Computed values

formula; case; functional; remark; formation energy (against H2(g)) [eV]
atomic hydrogen adsorbed on the Ru(0001) surface with 1.9 preadsorbed acetylacetonate ligands per nm²; 1.59 nm² cell, acac: acetylacetonate; RPBE//rev-vdW-DF2; the same calculation in rev-vdW-DF2 missed its lab check on clean surfaces; -0.35